Calculated properties

## *MoOCl4 → *MoCl4 + *O on CO*-precovered Mo(110), 10.7 CO* nm⁻², supercell area of 1.12 nm²
rev-vdW-DF2 results
remark: this method missed its lab check on clean surfaces' barriers; it may split as it lands; a ligand has nearly left the adsorbed molecule; the layer rearranges into a higher form than its reference, and a lower one may exist; only an estimate, as no saddle converged
reverse activation barrier from the separately adsorbed products: 1.67 eV

## polar orthorhombic (Pca21) Hf0.5Zr0.5O2 with Mg on 6.25% of the cation sites and Ta on 12.5% of the cation sites, 0 GPa, Hf13Zr13Ta4Mg2O64 quasirandom supercell, single configuration
r2SCAN+rVV10 results
remark: not checked against measurements
computed band gap (counting any defect levels): 4.0 eV

## gaseous SiO(OH), name: hydroxooxosilicon
G0W0@ωB97X-D3(BJ)//ωB97X-D3(BJ) results
remark: not checked against measurements
negative of the energy of occupied level 7 relative to vacuum, counted from the highest, degenerate levels grouped: 15.6 eV
negative of the energy of occupied level 8 relative to vacuum, counted from the highest, degenerate levels grouped: 19.6 eV
negative of the energy of occupied level 9 relative to vacuum, counted from the highest, degenerate levels grouped: 20.0 eV
negative of the energy of occupied level 10 relative to vacuum, counted from the highest, degenerate levels grouped: 28.5 eV
negative of the energy of occupied level 11 relative to vacuum, counted from the highest, degenerate levels grouped: 29.2 eV
negative of the energy of occupied level 12 relative to vacuum, counted from the highest, degenerate levels grouped: 32.9 eV

## amorphous indium gallium oxide with an atomic In:Ga ratio of 1:5, Ga atom (bonded to 4 O; 2.39 Å from the defect) at interstitial H (charge +1; as a hydroxyl; nearest metals Ga at 2.4 Å, Ga at 2.5 Å, Ga at 2.6 Å, Ga at 2.8 Å and Ga at 3.1 Å)
DFT (r2SCAN) results
remark: such values missed their lab check; a learned potential made the glass; includes a lasting rearrangement of the glass
⁷¹Ga QCC (C_Q): -17.4 MHz
EFG asymmetry parameter η: 0.62

## reaction AlH2(EtCp)* → AlH(EtCp)* + H* on Al-terminated NiAl(100)
RPBE//rev-vdW-DF2 results
transition-state level on the energy profile, with the gas-phase reactant as zero: -1.16 eV

## amorphous indium zinc oxide with an atomic In:Zn ratio of 5:1, Zn atom (bonded to 4 O; 2.46 Å from the defect) at interstitial H (charge -1; as H on metal; nearest metals Zn at 1.7 Å, In at 2.0 Å, Zn at 2.5 Å, Zn at 3.2 Å and In at 3.3 Å)
DFT (r2SCAN) results
remark: not checked against measurements; a learned potential made the glass; usually not the lowest form at this charge; without the cell's charged background, about 0.2 eV higher per unit of positive charge; with the core hole its sign may differ
Zn 1s binding energy shift in the initial-state approximation, relative to the Zn mean in the pristine film: -0.17 eV
initial-state Zn 1s core-level binding energy shift relative to the same atom in the defect-free structure: -0.04 eV

## Ti2AlN (P63/mmc), Be migration by the vacancy mechanism, on Al's site, paired with a vacancy of Al
RPBE on r2SCAN geometries results
remark: not checked against measurements; activation energies built on it missed their lab check
migration barrier within the (001) plane: 0.72 eV
energy of the highest solute–vacancy exchange transition state above the lowest-energy solute–vacancy pair: 0.68 eV

## amorphous SiO2 with 4.1 OH per nm², reaction O-SiMe2Cl* + H2O → O-SiMe2(OH)* + HCl (co-reactant's ligand exchange; following O-H* + SiMe2Cl2 → O-SiMe2Cl* + HCl; the grafted Si is bonded to one O of the surface), 1.45 nm² cell
r2SCAN+rVV10 results
remark: one patch of a glass that a learned potential made
ZPE correction to the activation energy relative to the adsorbed state: 0.07 eV
ZPE correction to the TS energy (relative to separated reactants): 0.15 eV
ΔE_ZPE for reactant adsorption before reaction: 0.07 eV
zero-point energy correction to the reaction energy (separated reactants to separated products): -0.01 eV

## ferroelectric LiNbO3 (R3c), interstitial Ar, with the pure elements as reservoirs
r2SCAN with HSE06 band edges results
remark: a lower state may be missing; the guest may have taken a host atom's site; not checked against measurements
formation energy with the Fermi level at midgap: 4.67 eV
q minimizing the formation energy E_f(q) at EF = Eg/2 above the VBM: 0.00 e

## bare Ru(0001), C atom (in C6H18N3Ti; bonded to 3 H and N; C-N 1.46 Å; one of 5 alike) of the adsorbed product of the step Ti(NMe2)4 → Ti(NMe2)3* + NMe2*, coverage 0.99 per nm²
r2SCAN ΔSCF on r2SCAN+rVV10 geometries results
remark: not checked against measurements; the product may have lower forms
core-level C 1s binding-energy shift (relative to C bonded to 3 H and N in gaseous Ti(NMe2)4, a mean over 8 such atoms, after adding the adsorbate-free surface's work function): -0.35 eV
initial-state part of the C 1s shift (relative to C bonded to 3 H and N in gaseous Ti(NMe2)4, a mean over 8 such atoms, after adding the adsorbate-free surface's work function): 1.99 eV
final-state (screening) part of the C 1s shift (relative to C bonded to 3 H and N in gaseous Ti(NMe2)4, a mean over 8 such atoms, after adding the adsorbate-free surface's work function): -2.34 eV

## hydroxylated (0001) surface of α-Al2O3 at a bridging OH coverage of 15.3 nm⁻², band of the O-H stretch of hydrogen-bonded OH bonded to two Al (one mode per cell) at the reacting site before the step Ru(dmbd)(CO)3 → Ru(dmbd)(CO)2* + CO (dmbd = 2,3-dimethylbutadiene), 1.4 nm² surface cell
DFT (PBEsol) results
remark: not checked against measurements; rough, from few k-points
integrated IR absorption intensity per cell, summed over both in-plane polarisations: 700 km/mol

## the aqueous cleavage of the Ti-O bond of Ti(OH)F2-OTi(OH)3 (a cluster model of TiO2) by HF2⁻, 3 further explicit waters, etchant at 1 mol/L, a path on which the metal first binds the new group
r2SCAN-D4/SMD//B3LYP-D4 results
remark: this method missed its lab check; includes the metal's uptake of water; the metal may hold too few waters; forms with a further bridge, which can be much lower, were left out
Gibbs free energy of the third intermediate (bond intact, new non-water ligand on the metal) relative to the separated reactants at 25 °C: -62.5 kJ/mol
Gibbs free energy of the fourth transition state (Ti-O bond cleavage) relative to the separated reactants at 25 °C: -36.4 kJ/mol
relative free energy of the product complex (PC) at 25 °C, with the sum of the isolated reactants set to zero: -63.2 kJ/mol

## CH3N(CH3)CH2CH adsorbed on Co/Si-terminated CoSi2(110)
rev-vdW-DF2 results
shortest C–Si bond length between adsorbate and surface: 1.92 Å
shortest N–Co bond length between adsorbate and surface: 2.19 Å
d(C–C) in the adsorbate: 1.52 Å
r_max(C–N), adsorbate-internal bonds: 1.51 Å

## amorphous multicomponent oxide with In, Ga and Zn cations in a mole ratio of 1:2:1, Zn atom (with a share of the trapped electrons; neighbours O at 1.93, 2.00 and 2.05 Å; nearest metal Zn at 2.53 Å; 3.89 Å from the defect) at interstitial H (charge -1; as a hydroxyl; nearest metals Ga at 2.5 Å, In at 2.7 Å, In at 3.0 Å, Ga at 3.1 Å and Zn at 3.1 Å)
HSE06 ΔSCF on r2SCAN geometries results
remark: not checked against measurements; a learned potential made the glass; it may ionize in a larger cell; metals trap two of the electrons, and in HSE06 such forms are almost never as stable as charge +1; without the cell's charged background, about 0.2 eV higher per unit of positive charge
Zn 2p chemical shift in binding energy, referenced to the average of all Zn sites in the defect-free film: -0.70 eV

## sigma-5 (210)[001] symmetric tilt grain boundary in fcc Cu with Re impurity, area per solute atom of 0.86 nm²
RPBE results
remark: only its sign in r2SCAN was checked against measurements
Rice-Wang strengthening energy per solute atom (positive = strengthening, negative = embrittling), solute in its most stable site on either fracture surface: -0.30 eV

## atomic Cl adsorbed on Ni/Si-terminated NiSi(111) precovered with 5.2 CH3 per nm², 1.16 nm² cell
rev-vdW-DF2 results
remark: this method missed its lab check on clean surfaces
adsorbate binding energy (negative = attractive): -3.10 eV
coverage-induced change in adsorption energy from the clean surface (positive if weaker): 0.74 eV

## amorphous gallium zinc oxide with an atomic Ga:Zn ratio of 5:1, O atom (bonded to 3 Ga and 1 Zn; to 3 Ga without the defect; 3.63 Å from the defect) at an O vacancy (charge +2; the missing O was bonded to 3 Ga; nearest metals Ga at 1.8 Å, Ga at 1.9 Å, Ga at 2.6 Å, Ga at 3.2 Å and Ga at 3.3 Å)
DFT (r2SCAN) results
remark: not checked against measurements; a learned potential made the glass; includes a lasting rearrangement of the glass; without the cell's charged background, about 0.2 eV higher per unit of positive charge; with the core hole its sign may differ
O 1s binding energy shift in the initial-state approximation, relative to the O mean in the pristine film: -0.21 eV
initial-state O 1s core-level binding energy shift relative to the same atom in the defect-free structure: -0.30 eV

## RuF5* → RuF4* + F* on a RuSi(110) slab (CsCl type, Ru/Si-terminated) with a preadsorbed H coverage of 10.3 nm⁻², supercell area of 0.97 nm²
optB88-vdW//rev-vdW-DF2 results
remark: the same calculation in rev-vdW-DF2 missed its lab check on clean surfaces' barriers; the barrier may be far too high, as the path may not begin at the reactant's lowest pose; the layer rearranges into a higher form than its reference, and a lower one may exist; the barrier may be far too high, as the top wasn't joined to the reactant; no saddle, as the path falls straight to the products
apparent barrier along the proposed path, referenced to the gas-phase reactant: -4.01 eV

## a single Mg adatom at an A step (with a square microfacet) of Re(0001)
RPBE results
total-energy difference, adatom at the base of the step minus adatom on the terrace: -0.555 eV

## hydroxylated monoclinic HfO2(001), with 7.6 bridging OH per nm², then modified (OH replaced by Br: 5.7 per nm²), recoil ejection of HfBr from the surface, Hf at z_top − 2.67 Å (z_top = highest atom), HfBr kicked as one unit along the outward normal with its shared ligands, bonded to the surface via 4 Hf-O, 1 Hf-Br and 1 Br-Hf, A = 1.06 nm², T = 0 K
DFT (r2SCAN) results
average net atomic charge (Bader) per Br atom bonded to it before the recoil is applied: -0.64 e
average net atomic charge (Bader) per Hf atom bonded to it before the recoil is applied: 2.61 e
average net atomic charge (Bader) per O atom bonded to it before the recoil is applied: -1.30 e

## amorphous gallium zinc oxide with an atomic Ga:Zn ratio of 1:1, Zn atom (bonded to 4 O; 3.11 Å from the defect) at interstitial H (charge -1; as H on metal; nearest metals Ga at 1.6 Å, Zn at 2.2 Å, Ga at 2.5 Å, Zn at 2.9 Å and Zn at 3.0 Å)
DFT (r2SCAN) results
remark: such values missed their lab check; a learned potential made the glass; usually not the lowest form at this charge
⁶⁷Zn quadrupolar coupling constant C_Q: 18.4 MHz
EFG asymmetry parameter η: 0.55

## amorphous multicomponent oxide with In, Ga and Zn cations in a mole ratio of 4:1:1, In atom (neighbours O at 2.08, 2.12, 2.18, 2.23 and 2.62 Å; H at 1.84 Å; nearest metal In at 2.96 Å; 1.84 Å from the defect) at an O vacancy holding one H (charge +1; as H on metal; the missing O was bonded to 3 In; nearest metals In at 2.1 Å, In at 2.2 Å, In at 2.9 Å, In at 3.7 Å and In at 3.7 Å)
r2SCAN ΔSCF results
remark: not checked against measurements; a learned potential made the glass; without the cell's charged background, about 0.2 eV higher per unit of positive charge
In 3d chemical shift in binding energy, referenced to the average of all In sites in the defect-free film: 0.06 eV

## wurtzite AlN (P63mc), Na on Al's site, net spin 2 μB at charge 0 and 1 μB at charge -1, in a metastable form at charge -1
hybrid DFT (HSE06) results
remark: such energies were too low in their lab check
Eem for electron capture at q = 0 (vertical, if radiative): 3.55 eV
vertical optical ionization energy, electron to the conduction band, initial charge state -1: 4.82 eV
classical (Franck-Condon) emission energy for radiative hole capture at charge -1: 0.77 eV
vertical optical transition energy for hole ionization at q = 0: 2.05 eV

## the aqueous cleavage of the Ga-O bond of Ga(OH)2(H2O)-OIn(OH)2(H2O) (a cluster model of an oxide of In, Ga, Zn or Sn, such as IGZO or ITO) by HF2⁻, 3 further explicit waters, etchant at 1 mol/L, an alternative to the lowest path found, a path on which the metal first binds the new group
ωB97M-V/C-PCM//B3LYP-D4 results
remark: this method missed its lab check; the metal has fewer neighbors than in many solids, so may react far more easily than its film; the metal may hold too few waters; ωB97M-V's barriers on metals are below measured ones; forms with a further bridge, which can be much lower, were left out
Gibbs energy of activation at 25 °C taken as the largest increase from the reactants or any preceding minimum: 39.1 kJ/mol

## amorphous multicomponent oxide with In, Ga and Zn cations in a mole ratio of 1:3:6, random O atom, defects: none
LAK with a full core hole on r2SCAN geometries results
remark: such values missed their lab check; a learned potential made the glass
average O K-edge XAS onset for the 9 atoms with 1 Ga and 2 Zn nearest neighbors (σ_abs = 0.25 Mb, 1 eV broadening, calibrated against the measured peak of ZnO): 532.17 eV
average O K-edge XAS onset for the 9 atoms with 1 Ga and 3 Zn nearest neighbors (σ_abs = 0.25 Mb, 1 eV broadening, calibrated against the measured peak of ZnO): 532.43 eV
average O K-edge XAS onset for the 3 atoms with 1 In and 2 Ga nearest neighbors (σ_abs = 0.25 Mb, 1 eV broadening, calibrated against the measured peak of ZnO): 532.56 eV
onset energy E_onset of the O K absorption edge at 0.25 Mb (average of the 6 sites with a first coordination shell of 1 In, 1 Ga and 1 Zn, 1 eV broadening, calibrated against the measured ZnO peak): 532.02 eV
onset energy E_onset of the O K absorption edge at 0.25 Mb (average of the 7 sites with a first coordination shell of 1 In, 1 Ga and 2 Zn, 1 eV broadening, calibrated against the measured ZnO peak): 531.98 eV
average O K-edge XAS onset for the 3 atoms with 1 In and 2 Zn nearest neighbors (σ_abs = 0.25 Mb, 1 eV broadening, calibrated against the measured peak of ZnO): 531.46 eV

## cobalt aluminide (CoAl) (Pm-3m, No. 221), Br interstitial migration
PBEsol + harmonic transition-state theory on rescaled r2SCAN geometries and vibrations results
remark: not checked against measurements; run without spin, though r2SCAN would give the crystal moments; the small cell strains the interstitial, raising its energy; the small cell strains the saddle, raising its energy; most of the impurity would be trapped at vacancies, so a measured diffusivity would be lower
common logarithm of the diffusion constant in m² s⁻¹ at 100 °C: -13.7
common logarithm of the diffusion constant in m² s⁻¹ at 400 °C: -10.8
common logarithm of the diffusion constant in m² s⁻¹ at 800 °C: -9.4
apparent activation energy of the diffusion coefficient at 400 °C: 0.49 eV
log10 of the diffusion pre-exponential factor D0 (m²/s) at 400 °C: -7.1

## tantalum diboride (TaB2) (P6/mmm, No. 191), Zn interstitial migration
DFT (r2SCAN) results
Bader atomic charge of zinc in the transition-state configuration: -0.01 e
μ(Zn) at the transition state: 0 Bohr magnetons
transition-state relaxation volume: 21.9 Å3
shortest Zn–B separation in the transition-state geometry: 1.90 Å
shortest Zn–Ta separation in the transition-state geometry: 2.21 Å

## sphalerite zinc selenide, F incorporated on the Se sublattice (FSe), 1×10²⁰ cm⁻³ defects in the +1 charge state, F displaced from the lattice site on relaxation, without phonon–carrier scattering
PBEsol (partly with r2SCAN force constants) + T-matrix and Boltzmann transport results
remark: the same calculation in r2SCAN missed its lab check on dopants that give free carriers; the defect's scattering is probably a little low; rough, as a distortion around the defect is nearly unstable
phonon thermal conductivity at 200 K: 11.2 W m-1 K-1
phonon thermal conductivity at 400 K: 6.68 W m-1 K-1
phonon thermal conductivity at 600 K: 4.74 W m-1 K-1

## amorphous indium zinc oxide with an atomic In:Zn ratio of 2:1, Zn atom (bonded to 4 O; 2.25 Å from the defect) at an O vacancy (charge +2; the missing O was bonded to 2 In and 2 Zn; nearest metals Zn at 2.0 Å, In at 2.2 Å, Zn at 2.3 Å, In at 2.4 Å and In at 3.6 Å)
DFT (r2SCAN) results
remark: not checked against measurements; a learned potential made the glass; includes a lasting rearrangement of the glass; without the cell's charged background, about 0.2 eV higher per unit of positive charge; with the core hole its sign may differ
Zn 1s binding energy shift in the initial-state approximation, relative to the Zn mean in the pristine film: 0.25 eV
initial-state Zn 1s core-level binding energy shift relative to the same atom in the defect-free structure: 0.23 eV

## step Al(CH3)3Cl* + Cu* -> Al(CH3)2Cl* + Cu(CH3)* over Al/Cu-terminated θ CuAl2(101)
rev-vdW-DF2 results
remark: the barrier may be too low, as DFT didn't follow the whole path
transition-state Al–C bond length for the bond being broken: 2.82 Å
C···Cu distance in the TS geometry (bond making): 2.63 Å
TS imaginary mode frequency with a frozen slab (absolute value): 45 cm^-1
net Bader charge of the adsorbate at the transition state: -1.63 e
zero-point energy correction to the forward activation energy: 0.00 eV

## cubic diamond (carbon), Nb substitutional (NbC), charge -1, spin 1, about Td symmetry, nucleus: Nb with 12 C at 1.90 to 2.59 Å, part of the defect and with the most spin
r2SCAN on HSE06 geometries results
atomic spin population (Voronoi partitioning): 1.202 electrons

## initially bare (110)-oriented rutile TiO2 after replacement of 5.2 × 10¹⁴ O atoms/cm² with 2 Br per atom removed, 1.15 nm² supercell
r2SCAN+rVV10 results
remark: a rebuilt layer, which a real surface needn't reach; sensitive to the slab's thickness
change in the vacuum level from the unmodified surface, with potentials aligned deep in the slab: 0.93 eV